Simulation summary

- Ag5CuSn2 [Pmm2]: SevenNet-l3i5 (machine-learned potential) formation energy from the elements 0.01 eV atom⁻¹
- orthorhombic BiGe2S8Sb3 [C222, orthorhombic]: PET-MAD-S 1.6 (machine-learned potential) formation energy from the elements -0.18 eV atom⁻¹